Compound	Space group	Method	Result
Si$_2$GeP$_4$	P2$_1$/m, monoclinic	SevenNet-0 (machine-learned potential)	atomic volume 22 Å3/atom
NbRuSi	F$\bar{4}$3m, cubic	PBE	density of states within about 0.2 eV of the Fermi energy 1.240 states/eV per atom; avg. Fermi velocity v$_F$ 3.073 10⁵ m/s